Calculated properties

Task: estimate the RPBE//rev-vdW-DF2 result for the reaction acac* → CH3CCHC(CH3)O* + O* on Al/Ru-terminated RuAl(110) (acac: acetylacetonate).
Answer: Ea from the adsorbed reactant 0.55 eV